According to B3LYP-D4/C-PCM, the second transition state in the aqueous cleavage of the Si-Si bond of Si(SiH3)F2-SiH3 (a cluster model of silicon) by HCl (3 further explicit waters, etchant at 1 mol/L, its parts already together, associative path; at this point: Si-Si breaks and 2 H transfers) has a Si–Si distance to the leaving group of 3.661 Å and an unsigned wavenumber of the imaginary mode of 352 cm^-1. According to ωB97X-D3(BJ), the addition reaction MoO2Br2 + Si2H6 → MoO(SiH3O)(SiH3)Br2 in the gas phase has a Si···Si separation in the product (cleaved bond) of 4.75 Å, a Mayer index of the scissile Si–Si bond after cleavage, in the product of 0.00, a length of the newly formed Mo–Si bond in the product of 2.58 Å, a Mayer bond order of the new Mo-Si bond in the product of 0.87, a length of the newly formed Si–O bond in the product of 1.67 Å and a Mayer bond order of the new Si-O bond in the product of 0.97. At the B3LYP-D4/C-PCM level, the first transition state in the aqueous oxidation of the Si-Si bond of Si(OH)3-SiH3 (a cluster model of silicon) by H2O2 (1 further explicit water, etchant at 1 mol/L, multistep oxidation; at this point: Si-O forms and 2 H transfers) shows a Si–Si distance to the leaving group of 2.366 Å, an unsigned wavenumber of the imaginary mode of 274 cm^-1, an incipient Si–O bond length of 1.888 Å and an angle between the incoming and leaving groups at the reaction center of 81 degrees. At the B3LYP-D4/C-PCM level, the first intermediate in the aqueous cleavage of the Si-Si bond of Si(OH)2F-SiH3 (a cluster model of silicon) by F⁻ (3 further explicit waters, etchant at 1 mol/L, associative path; at this point: adduct) shows a Si–Si distance to the leaving group of 2.350 Å. According to ωB97X-D3(BJ), the pre-reaction complex of the gas-phase oxidative addition RuCl2(CO)2 + Si2H6 → Ru(SiH3)2Cl2(CO)2 (singlet) has a length of the silicon–silicon bond that breaks during the reaction of 2.33 Å, a Mayer bond index of the scissile Si–Si bond of 0.92, a Ru–Si bond length (shorter bond formed by the reaction) of 2.43 Å, a MBO of the shorter Ru–Si bond formed by the reaction of 0.43, a Ru–Si bond length (longer bond formed by the reaction) of 4.12 Å and a MBO of the longer Ru–Si bond formed by the reaction of 0.00. At the B3LYP-D4/C-PCM level, the second transition state in the aqueous cleavage of the Si-Si bond of SiH2(OH)-Si(SiH3)3 (a cluster model of silicon) by HF (3 further explicit waters, etchant at 1 mol/L, associative path; at this point: Si-Si breaks) (remark: the vibrations don't confirm a saddle) shows a Si–Si distance to the leaving group of 3.208 Å and an unsigned wavenumber of the imaginary mode of 25 cm^-1. According to B3LYP-D4/C-PCM, the first intermediate in the aqueous cleavage of the Si-Si bond of Si(SiH3)F2-SiH3 (a cluster model of silicon) by OH⁻ (3 further explicit waters, etchant at 1 mol/L, associative path; at this point: adduct) has a Si–Si distance to the leaving group of 2.358 Å, an internuclear separation R(Si–O) of the new bond of 1.703 Å and a ∠(new ligand–central atom–leaving group) of 119 degrees. At the B3LYP-D4/C-PCM level, the second intermediate in the aqueous cleavage of the Si-Si bond of SiH(OH)-Si on an edge of a ten-atom cage cut from silicon and capped with H, as on a (100) face (a cluster model of silicon) by F⁻ (3 further explicit waters, etchant at 1 mol/L, associative path; at this point: with the bond broken and a new group on the center) shows a Si–Si distance to the leaving group of 4.209 Å, an internuclear separation R(Si–F) of the new bond of 1.637 Å and a ∠(new ligand–central atom–leaving group) of 101 degrees. According to B3LYP-D4/C-PCM, the second transition state in the aqueous cleavage of the Si-Si bond of SiH2F-SiH3 (a cluster model of silicon) by water (3 further explicit waters, in pure water, associative path; at this point: Si-Si breaks) (remark: the vibrations don't confirm a saddle) has a Si–Si distance to the leaving group of 3.389 Å and an unsigned wavenumber of the imaginary mode of 26 cm^-1. At the B3LYP-D4/C-PCM level, the first intermediate in the aqueous oxidation of the Si-Si bond of SiF3-SiH3 (a cluster model of silicon) by H2O2 (3 further explicit waters, etchant at 1 mol/L, multistep oxidation; at this point: adduct) shows a Si–Si distance to the leaving group of 2.348 Å, an internuclear separation R(Si–O) of the new bond of 1.993 Å and a ∠(new ligand–central atom–leaving group) of 87 degrees. According to B3LYP-D4/C-PCM, the second intermediate in the aqueous cleavage of the Si-Si bond of Si(SiH3)(OH)2-SiH3 (a cluster model of silicon) by NH3 (3 further explicit waters, etchant at 1 mol/L, associative path; at this point: with the bond broken and a new group on the center) has a Si–Si distance to the leaving group of 4.127 Å, an internuclear separation R(Si–N) of the new bond of 1.846 Å and a ∠(new ligand–central atom–leaving group) of 147 degrees. At the B3LYP-D4/C-PCM level, the second intermediate in the aqueous cleavage of the Si-Si bond of SiF3-SiH3 (a cluster model of silicon) by HF2⁻ (3 further explicit waters, etchant at 1 mol/L, associative path; at this point: adduct) shows a Si–Si distance to the leaving group of 2.389 Å. According to B3LYP-D4/C-PCM, the third transition state in the aqueous cleavage of the Si-Si bond of SiF-Si across the dimer of a nine-atom cage cut from Si(100) and capped with H (a cluster model of silicon) by HF (3 further explicit waters, etchant at 1 mol/L, associative path; at this point: H transfer) has a Si–Si distance to the leaving group of 4.434 Å and an unsigned wavenumber of the imaginary mode of 722 cm^-1. According to ωB97X-D3(BJ), the formation of Ir(SiH3)2(acac)(cod) from Ir(acac)(cod) and Si2H6 by gas-phase oxidative addition (acac: acetylacetonate, cod: 1,5-cyclooctadiene) has a Si···Si separation in the product (cleaved bond) of 3.00 Å, a Mayer index of the scissile Si–Si bond after cleavage, in the product of 0.15, a length of the newly formed Ir–Si bond in the product of 2.36 Å and a net atomic charge of Ir in the product from Hirshfeld population analysis of 0.15 e. According to B3LYP-D4/C-PCM, the first transition state in the aqueous cleavage of the Si-Si bond of Si(OH)3-SiH3 (a cluster model of silicon) by F⁻ (2 further explicit waters, etchant at 1 mol/L, associative path; at this point: Si-F forms) has a Si–Si distance to the leaving group of 2.328 Å, an unsigned wavenumber of the imaginary mode of 120 cm^-1, an incipient Si–F bond length of 2.290 Å and an angle between the incoming and leaving groups at the reaction center of 74 degrees. According to B3LYP-D4/C-PCM, the first intermediate in the aqueous cleavage of the Si-Si bond of SiH2(OH)-SiF3 (a cluster model of silicon) by water (3 further explicit waters, in pure water, associative path; at this point: adduct) has a Si–Si distance to the leaving group of 2.413 Å. At the B3LYP-D4/C-PCM level, the first intermediate in the aqueous cleavage of the Si-Si bond of SiH2(OH)-SiH(SiH3)2 (a cluster model of silicon) by HF2⁻ (3 further explicit waters, etchant at 1 mol/L, associative path; at this point: adduct) shows a Si–Si distance to the leaving group of 2.360 Å, an internuclear separation R(Si–F) of the new bond of 1.778 Å and a ∠(new ligand–central atom–leaving group) of 88 degrees. According to B3LYP-D4/C-PCM, the second transition state in the aqueous cleavage of the Si-Si bond of Si(SiH3)2(OH)-SiH3 (a cluster model of silicon) by two HF (3 further explicit waters, etchant at 1 mol/L, its parts already together, associative path; at this point: Si-Si breaks) has a Si–Si distance to the leaving group of 3.517 Å and an unsigned wavenumber of the imaginary mode of 64 cm^-1. According to B3LYP-D4/C-PCM, the fourth transition state in the aqueous cleavage of the Si-Si bond of Si(NH2)3-SiH3 (a cluster model of silicon-rich nitride) by HF (3 further explicit waters, etchant at 1 mol/L, associative path; at this point: Si-F forms) has a Si–Si distance to the leaving group of 2.360 Å, an unsigned wavenumber of the imaginary mode of 98 cm^-1, an incipient Si–F bond length of 2.373 Å and an angle between the incoming and leaving groups at the reaction center of 74 degrees. According to B3LYP-D4/C-PCM, the third transition state in the aqueous cleavage of the Si-Si bond of Si(OH)3-SiH3 (a cluster model of silicon) by OH⁻ with N(CH3)4⁺ (3 further explicit waters, etchant at 1 mol/L, its parts already together, associative path; at this point: H transfer) has a Si–Si distance to the leaving group of 4.136 Å and an unsigned wavenumber of the imaginary mode of 1020 cm^-1. At the B3LYP-D4/C-PCM level, the second transition state in the aqueous oxidation of the Si-Si bond of Si(SiH3)(OH)2-SiH3 (a cluster model of silicon) by peracetic acid (3 further explicit waters, etchant at 1 mol/L, multistep oxidation; at this point: 2 Si-O bonds form, Si-Si breaks and O-O breaks) shows a Si–Si distance to the leaving group of 2.440 Å, an unsigned wavenumber of the imaginary mode of 472 cm^-1, an incipient Si–O bond length of 2.969 Å and an angle between the incoming and leaving groups at the reaction center of 96 degrees. According to B3LYP-D4/C-PCM, the transition state in the aqueous cleavage of the Si-Si bond of SiH2(OH)-SiH2CH3 (a cluster model of carbon-doped silicon) by water (3 further explicit waters, in pure water, direct path with no adduct; at this point: Si-O forms, Si-Si breaks and 4 H transfers) has a Si–Si distance to the leaving group of 3.241 Å, an unsigned wavenumber of the imaginary mode of 103 cm^-1, an incipient Si–O bond length of 1.698 Å and an angle between the incoming and leaving groups at the reaction center of 176 degrees. According to B3LYP-D4/C-PCM, the first transition state in the aqueous cleavage of the Si-Si bond of SiH(SiH3)2-SiH3 (a cluster model of silicon) by water (helped by NH3) (3 further explicit waters, etchant at 1 mol/L, associative path; at this point: Si-O forms) has a Si–Si distance to the leaving group of 2.341 Å, an unsigned wavenumber of the imaginary mode of 102 cm^-1, an incipient Si–O bond length of 2.195 Å and an angle between the incoming and leaving groups at the reaction center of 84 degrees. According to B3LYP-D4/C-PCM, the second transition state in the aqueous cleavage of the Si-Si bond of Si(SiH3)(OH)2-SiH3 (a cluster model of silicon) by HF (3 further explicit waters, etchant at 1 mol/L, associative path; at this point: Si-Si breaks and 2 H transfers) has a Si–Si distance to the leaving group of 3.378 Å and an unsigned wavenumber of the imaginary mode of 51 cm^-1. According to B3LYP-D4/C-PCM, the third transition state in the aqueous cleavage of the Si-Si bond of Si(OH)3-SiH3 (a cluster model of silicon) by NH2O⁻ (3 further explicit waters, etchant at 1 mol/L, associative path; at this point: H transfer) has a Si–Si distance to the leaving group of 4.074 Å and an unsigned wavenumber of the imaginary mode of 893 cm^-1. According to B3LYP-D4/C-PCM, the third transition state in the aqueous cleavage of the Si-Si bond of Si(SiH3)2(OH)-SiH3 (a cluster model of silicon) by NH2O⁻ (3 further explicit waters, etchant at 1 mol/L, associative path; at this point: H transfer) has a Si–Si distance to the leaving group of 3.976 Å and an unsigned wavenumber of the imaginary mode of 995 cm^-1. According to B3LYP-D4/C-PCM, the second transition state in the aqueous oxidation of the Si-Si bond of SiH(OH)2-SiH3 (a cluster model of silicon) by peracetic acid (3 further explicit waters, etchant at 1 mol/L, multistep oxidation; at this point: Si-O forms, Si-Si breaks, O-O breaks and H transfer) has a Si–Si distance to the leaving group of 2.401 Å and an unsigned wavenumber of the imaginary mode of 120 cm^-1. According to B3LYP-D4/C-PCM, the second intermediate in the aqueous cleavage of the Si-Si bond of Si(OH)F-Si on an edge of a ten-atom cage cut from silicon and capped with H, as on a (100) face (a cluster model of silicon) by HF (3 further explicit waters, etchant at 1 mol/L, associative path; at this point: with the bond broken and a new group on the center) has a Si–Si distance to the leaving group of 4.216 Å. According to B3LYP-D4/C-PCM, the second intermediate in the aqueous cleavage of the Si-Si bond of SiH3-SiH3 (a cluster model of silicon) by HF2⁻ (3 further explicit waters, etchant at 1 mol/L, associative path; at this point: with the bond broken and a new group on the center) has a Si–Si distance to the leaving group of 4.087 Å, an internuclear separation R(Si–F) of the new bond of 1.663 Å and a ∠(new ligand–central atom–leaving group) of 90 degrees. At the B3LYP-D4/C-PCM level, the fourth transition state in the aqueous cleavage of the Si-Si bond of SiH3-SiH3 (a cluster model of silicon) by F⁻ with NH4⁺ (3 further explicit waters, etchant at 1 mol/L, its parts already together, associative path; at this point: H transfer) shows a Si–Si distance to the leaving group of 4.409 Å and an unsigned wavenumber of the imaginary mode of 884 cm^-1. At the ωB97X-D3(BJ) level, the transition state of the gas-phase oxidative addition IrCl(CO)3 + Si2H6 → Ir(SiH3)2Cl(CO)3 (singlet path) shows an interatomic distance of the Si–Si bond undergoing cleavage of 2.39 Å, a MBO(Si–Si) for the bond being broken of 0.93, a Ir-Si distance (shorter forming bond) of 2.89 Å, a Ir-Si Mayer bond order (shorter forming bond) of 0.14, a Ir-Si distance (longer forming bond) of 2.91 Å and a Ir-Si Mayer bond order (longer forming bond) of 0.11. At the B3LYP-D4/C-PCM level, the second transition state in the aqueous cleavage of the Si-Si bond of Si(OH)3-SiH3 (a cluster model of silicon) by OH⁻ with N(CH3)4⁺ (3 further explicit waters, etchant at 1 mol/L, its parts already together, associative path; at this point: Si-Si breaks) shows a Si–Si distance to the leaving group of 2.950 Å and an unsigned wavenumber of the imaginary mode of 152 cm^-1.